DFT results

B at the Cu(111)/β-Si₃N₄(0001) coincidence interface, Γ = 1/0.50 atoms/nm², 9:1 interface supercell, twisted by 0°, Si₃N₄ lattice strained -0.3% and -0.3%; r²SCAN (remark: not checked against measurements; an idealized interface, with no sites tried inside the Si3N4; the fracture surfaces are metastable; may not be fully relaxed; the conductor would break within itself first; holds only for this coverage, as the guest rebuilds the face; includes a transfer of charge that parted faces wouldn't have); free-surface segregation energy from an interstitial site in bulk Cu (negative if bound), solute on the Si₃N₄ fracture surface: -3.03 eV
Cu (fcc) sigma-9 (114)[11̄0] symmetric tilt boundary containing H, one segregated atom for every 1.08 nm² of boundary; r²SCAN (remark: not checked against measurements); solute segregation energy at the fracture surface, lowest-energy site of both surfaces, relative to an interstitial site in bulk Cu (negative means attraction to the surface): -0.77 eV